Simulation summary

* PbSnO3 (R-3): HSE06+BSE median photon energy hν for optical transitions 5.850 eV
* AgGaOS (No. 5): HSE (remark: doubtful: a label or description may not fit the structure that was computed) median photon energy hν for optical transitions 7.260 eV
* CuLu2O6Sc (No. 2): r²SCAN (remark: doubtful: two programs disagree under PBEsol) median photon energy hν for optical transitions 5.555 eV
* O6TeW (No. 148): GW (G0W0 from PBE) median photon energy hν for optical transitions 6.876 eV